DFT results

Compound, Space group, System, Method, Adsorption energy of CO by RPBE [eV]
HfMoAl, Amm2, (100) surface, RPBE, -2.085